First-principles data

Rb2CuVS4 [Fddd]; HSE06; calculated least direct gap 2.59 eV; calculated band gap with spin-orbit coupling 2.32 eV